HISS run on alpha-quartz silicon dioxide (P3221, no. 154), H-N pair (H_i–N_O), spin state with total moment 1 μB for defect charge -1 and 0 μB for defect charge -2, metastable form of the defect at charge -2 (remark: one charge is never the lowest (negative U); the pair isn't bound at some charges; from an extrapolated curve; such values missed their lab check) finished: relaxation energy (charge -2, from the geometry of charge -1) = 4.32 eV
ωB97M-V/C-PCM//B3LYP-D4 run on aqueous-phase reaction of HF2⁻/NH4⁺ with the low-k OSG model cluster Si(OSiH3)2(CH3)–OSiH3 that breaks the Si–O bond, 1 M pre-complexed etchant, +3 explicit H2O, associative route (remark: this method missed its lab check) finished: log10 of the Eyring rate per bond in s⁻¹ (25 °C, 1 mol/L of preassociated etchant) = 1.1
HISS run on H_i point defect near the interface of a-Y2O3 on a-SiO2, 3.9 Å inside a-SiO2 from interface 1, coordinated by 1 O (q = +1) or 1 Si (q = -1), EF = EV of a-Y2O3, H2 molecule reference (remark: one site in one model; its depth differs with its charge; not checked against measurements) finished: formation energy (charge -1) = 5.05 eV
binary-encounter-Bethe (BEB) theory on G0W0 levels//ωB97X-D3(BJ) run on gaseous RuEt, name: ethylruthenium (remark: not checked against measurements; a species has a lower, rearranged form) finished: total electron-impact ionization cross section at 50 eV = 14.5 Å², total electron-impact ionization cross section at 70 eV = 14.9 Å², total electron-impact ionization cross section at 100 eV = 14.2 Å², total electron-impact ionization cross section at 200 eV = 11.1 Å², total electron-impact ionization cross section at 500 eV = 6.47 Å², total electron-impact ionization cross section at 1000 eV = 3.91 Å²
r²SCAN on r²SCAN+rVV10 geometries run on hydroxylated wurtzite ZnO(0001), with 5.6 bridging OH per nm², surface Zn atom (bonded to 3 O, and to C and Zn of the adsorbate; 1.2 Å below the adsorbate-free surface's top heavy atom) beside intact adsorbed ZnEt2, coverage 0.92 per nm² (remark: the slab has an unscreened polarization field; at best metastable, as a reacted form is lower; a bond of the surface opens) finished: Bader charge of Zn (ground state) = 1.20 e, Bader charge of Zn (with the core hole, counting its charge) = 1.74 e
HSE run on Si2N2O (Cmc21), Sc on Si's site, charge +1, spin 1, about C1 symmetry, nucleus: O with 2 Si at 1.61 to 1.64 Å, 2.64 Å from the atom with the most spin finished: principal ¹⁷O hyperfine value (smallest in size) = -3.62 MHz, principal ¹⁷O hyperfine value (middle in size) = -3.81 MHz, principal ¹⁷O hyperfine value (largest in size) = -10.9 MHz, core-polarization part of the isotropic ¹⁷O hyperfine coupling = 1.82 MHz
RPBE//r²SCAN+rVV10 run on Co(0001) surface, no adsorbates or surface termination groups, reaction TaCl5 → TaCl4* + Cl* (dissociative adsorption), surface cell area 0.84 nm² (remark: not checked against measurements) finished: adsorption energy before reaction (negative if bound) = -0.53 eV, reaction energy (from the separated reactants to the product) = -0.76 eV, reaction energy (from the separated reactants to the product, at the best site found) = -0.84 eV
r²SCAN+rVV10 run on OH/H-terminated AlN(10-10) (one OH on each surface Al, one H on each surface N), band of the Al-O stretch of OH bonded to Al (mixed with the motion of the slab's own bonds; 2 modes per cell) at the reacting site after the step O-H* + SiMe3(NMe2) → O-SiMe3* + HNMe2, 0.9 nm² supercell (remark: the product may have lower forms) finished: harmonic wavenumber of the band's lowest mode = 781 cm-1, harmonic wavenumber of the band's highest mode = 795 cm-1
HSE run on an Al vacancy near the interface of SiO2 on the polar faces of Al0.25Ga0.75N, 3.1 Å into the Al0.25Ga0.75N from interface 1, the metal face, (0001), of Al0.25Ga0.75N against SiO2, at a site bonded to 4 N (remark: one site in one model; a metastable level; the defect moves or rebonds away from this site; a broken-symmetry spin state; this method missed its lab check) finished: transition level above valence band of Al0.25Ga0.75N (+2/+1) = 0.60 eV, transition level below conduction band of Al0.25Ga0.75N (+2/+1) = 3.12 eV, transition level above valence band of amorphous SiO2 (+2/+1) = 1.54 eV, transition level below conduction band of amorphous SiO2 (+2/+1) = 5.94 eV
a mean-field microkinetic model on optB88-vdW//rev-vdW-DF2 (worse than guessing on published processes) run on thermal ALD of HfSi on Si-terminated HfSi(210) (axes b < c < a) from HfBr4, then SiH3CH3, doses: 10 Pa for 2 s then 100 Pa for 10 s, with 5 s purges (remark: this model missed its lab check; saturation is unsure, as dense layers rebuild the surface; no growth of HfSi; that may be false, as this functional puts deposition too far uphill) finished: net Hf growth per cycle (100 °C) = 0.00 atoms/nm², net Si growth per cycle (100 °C) = 0.00 atoms/nm²
GGA-PBEsol run on hafnium at the coincidence-lattice interface of copper (111) with the nitrogen-terminated (0001) face of WC-type TaN, solute coverage 1 atom per 0.66 nm², 4:3 coincidence cell, 30° rotation, TaN strained -0.6% and -0.6% (remark: the same calculation in r2SCAN missed its lab check; an idealized interface, with no sites tried inside the TaN; may depend strongly on the coverage; the two sides sheared, so it depends on the coverage; the fracture surfaces are metastable) finished: Rice-Wang change in the work of separation per solute atom (negative if embrittling) (solute on the TaN fracture surface) = -0.88 eV
RPBE//rev-vdW-DF2 run on the reaction Zr(Cp)* + H* → Zr* + CpH* on Al-terminated D023-ZrAl3(110) (remark: a lower minimum lies just before the saddle; only an estimate, as no saddle converged) finished: activation barrier from the separately adsorbed reactants = 3.61 eV
GGA-PBEsol run on a (111) superlattice of rock-salt MgO and CaO, 2 and 2 cation planes in turn, stress-free, space group R-3m, pseudocubic axes a ≤ b ≤ c, single domain at 0 K and fixed strain (remark: not checked against measurements; r2SCAN+rVV10 misses the rise in permittivity seen in real (Be,Mg)O films) finished: mean static permittivity = 13.9, static permittivity normal to the layers = 13.8, static permittivity along a = 13.9, static permittivity along b = 13.9, static permittivity along c = 13.9
DD-PBE0 on HSE06 geometries run on bixbyite yttrium(III) oxide, O-H pair (O_i–H_i), charge 0, spin 1/2, about C1 symmetry, nucleus: Y with 7 O at 2.25 to 2.38 Å, 2.26 Å from the atom with the most spin (remark: this charge is never the stable one) finished: net spin on the atom (in its Voronoi cell) = -0.009 electrons
DD-PBE0 on HSE06 geometries run on m-zirconium oxide, vacancy-Nb pair (VO–NbZr), charge -2, spin 1/2, on the O site with 4 Zr at a mean 2.21 Å, about C1 symmetry, nucleus: Zr with 6 O at 2.11 to 2.24 Å, 3.12 Å from the atom with the most spin (remark: hardly checked against measurements for such a metal; the isotropic part lacks core polarization) finished: axial ⁹¹Zr hyperfine coupling b (A∥ = a + 2b) = 3.58 MHz
r²SCAN on HSE06 geometries run on cubic diamond (carbon), Mg-As pair (MgC–AsC), charge 0, spin 1/2, about C3v symmetry, nucleus: C with 4 C at 1.52 to 1.55 Å, 2.79 Å from the atom with the most spin, mean of 3 alike (remark: in a test radical the isotropic part was over 25% off the all-electron value) finished: isotropic ¹³C hyperfine coupling a = 9.64 MHz, axial ¹³C hyperfine coupling b (A∥ = a + 2b) = 1.83 MHz
a mean-field microkinetic model on r²SCAN+rVV10//rev-vdW-DF2 (worse than guessing on published processes) run on thermal atomic layer deposition of Ru on Ru(0001) using Ru(hfac)2(CO)2 followed by N2H4, doses: 10 Pa for 2 s then 100 Pa for 10 s, with 5 s purges, hfac: hexafluoroacetylacetonate (remark: this model missed its lab check; the model has no sink for the precursor's carbon, so any that stays limits growth; self-limited growth) finished: net Ru growth per cycle (400 °C) = 0.47 atoms/nm²
HSE run on substitutional hafnium (Hf_Al) near the interface in an amorphous HfO2-on-Al2O3 stack, both layers amorphous, layer: amorphous Al2O3, distance from interface 1: 1.1 Å, bonded atoms: 5 O (remark: one site in one model; a metastable level; not converged with the cell's size; this method missed its lab check; includes rebonding) finished: vertical level above valence band of amorphous HfO2 (charge -1 to 0) = 3.07 eV, relaxation energy after the vertical transition (charge -1 to 0) = 1.48 eV, mass-weighted displacement ΔQ between the charge states (0/-1) = 19.0 amu^½ Å
optB86b-vdW run on R-type WGe2N4 bilayer with AbBcBbA BcCaCcB stacking, stacking order: bottom → top, anions: uppercase (remark: not checked against measurements) finished: interlayer spacing between the facing atomic planes = 2.866 Å, electrostatic potential step (vacuum above minus below) = 113.5 mV, interlayer shear mode of rigid layers = 14.6 cm-1, interlayer breathing mode of rigid layers = 24.4 cm-1, mean electrostatic potential at the upper layer's atoms minus the lower's = 111.9 mV
DD-RSH-CAM run on wurtzite BeO (P63mc), Fe on Be's site (remark: less sure for a partly filled d or f shell; the host's gap may be too wide; this method missed its lab check) finished: transition level above valence band (-2/-4) = 11.14 eV, transition level below conduction band (-2/-4) = 0.52 eV
optB88-vdW on rev-vdW-DF2 geometries run on Ag(111) (clean surface), ordered monolayer of C6H6O (R-OH → RO* + ½ H2, R = phenyl), Γ = 4.63 molecules nm⁻², 2/cell (remark: this kind of calculation missed its lab check; such changes were mostly too negative; noisy by about 0.05 eV) finished: change in work function on coating = -0.12 eV
HISS run on three-coordinate P bonded to three Ge atoms in place of a dangling-bond Ge near the HfO2/Ge(001) boundary, 0.6 Å from the bottom HfO2/Ge(001) interface (interface 2), on the Ge side (remark: one site in one model; shallow levels aren't counted; includes a wider rearrangement of the stack) finished: stable charge across the gap of Ge = 0.00 e
TASK run on silicon vacancy (V_Si) near the interface of SiO2 with (001)-oriented Si0.75Ge0.25 coherently strained to silicon, distance from interface 1 into the Si0.75Ge0.25: 0.9 Å (remark: one site in one model; the defect moves or rebonds away from this site; includes a wider rearrangement of the stack; the same calculation in HSE06 missed its lab check) finished: transition level above valence band of Si0.75Ge0.25 (0/-1) = 0.49 eV
HISS run on C_O substitutional defect near the amorphous SiO2–amorphous InGaZnO4 interface, model 2, 6.6 angstroms inside the InGaZnO4 (amorphous) from interface 1 (remark: one site in one model; the glass itself may hold the carrier; includes a wider rearrangement of the stack; an unsure charge correction; the same calculation in HSE06 missed its lab check) finished: transition level above valence band of amorphous InGaZnO4 (+6/+4) = 3.23 eV
r²SCAN+rVV10 run on wurtzite-structure Zn0.67Mg0.33O with 16.7% of its cation sites occupied by Sr, fully relaxed, single Zn24Mg16Sr8O48 SQS (remark: not checked against measurements) finished: longitudinal sound speed along c at open circuit = 6.35 km/s
r²SCAN run on Ga interstitial in a-WSi2, largest interstitial voids as initial sites, relaxed, arithmetic mean over sites (remark: a learned potential made the glass) finished: Bader charge of Ga (at rest) = 0.20 e, Bader volume of Ga (at rest) = 13.9 Å³, magnetic moment of Ga (at rest) = 0 μB, distance from Ga to its nearest atom (at rest) = 2.50 Å
HSE run on elemental silicon (Si), Fe-Au pair (Fe_i–Au_Si), charge +1, spin 1, about Cs symmetry, nucleus: Si with 4 Si at 2.34 to 2.36 Å, 5.93 Å from the atom with the most spin (remark: may be spin-contaminated) finished: net spin on the atom (in its Voronoi cell) = -0.029 electrons, net s spin on the atom (in its PAW sphere) = -0.002 electrons, net p spin on the atom (in its PAW sphere) = -0.012 electrons, net d spin on the atom (in its PAW sphere) = -0.001 electrons
r²SCAN+rVV10 run on α-In2Se3-type monolayer of AlGaSe3 (Se-Al-Se-Ga-Se from the bottom), reversed form (fourfold metal above) on the polar form's lattice, polar form being the one with its fourfold metal below (remark: not checked against measurements) finished: energy relative to the polar form = -330.70 meV per 5-atom cell, electrostatic potential step (vacuum above minus below) = 1.749 V
r²SCAN+rVV10 run on (0001) face of β-Si3N4 carrying 6.0 Si–H and 6.0 NH per nm², etch step (*N)2(*NH)SiH + HCl(g) → (*N)2SiHCl···*NH2 (HCl adding across the Si-N back bond (to *NH)), 1.50 nm² supercell finished: zero-point correction to the adsorption energy before reaction = 0.05 eV
r²SCAN run on TiRu (Pm-3m, no. 221), Re diffusing by the vacancy mechanism, substitutional on the Ru site, paired with a Ru vacancy, chemical potentials limited by the elemental phases or spontaneous vacancy formation, competing compounds neglected (remark: this method missed its lab check; diffusion in real samples may be far faster) finished: activation energy of diffusion with equilibrium vacancies (Ru-rich) = 7.71 eV, activation energy of diffusion with equilibrium vacancies (Ti-rich) = 6.01 eV
harmonic transition-state theory on optB88-vdW//rev-vdW-DF2 run on cyclo[CH(SiCl3)CHCHCHCH]* + * → cyclo[CH(SiCl2)CHCHCHCH]* + Cl* on Si/Ti-terminated TiSi2(131) in the C54 structure, Miller indices referred to axes with a < b < c (remark: the same calculation in rev-vdW-DF2 missed its lab check on barriers) finished: log10 of the forward rate constant in s⁻¹ (200 °C) = 7.6, log10 of the forward rate constant in s⁻¹ (300 °C) = 8.4, log10 of the forward rate constant in s⁻¹ (400 °C) = 9.0, log10 of the backward rate constant in s⁻¹ (300 °C, per site at unit coverages) = -10.0, log10 of the reaction probability per collision from the gas (300 °C) = 0.0
GGA-PBEsol run on anatase titania (I41/amd, no. 141), interstitial Zn (Zn_i), ground-state configuration along the migration path (remark: not checked against measurements) finished: lowest principal value of the elastic dipole (positive if it expands the crystal) (charge +2, Fermi level at the valence band top) = 7.3 eV, middle principal value of the elastic dipole (positive if it expands the crystal) (charge +2, Fermi level at the valence band top) = 10.0 eV, highest principal value of the elastic dipole (positive if it expands the crystal) (charge +2, Fermi level at the valence band top) = 16.4 eV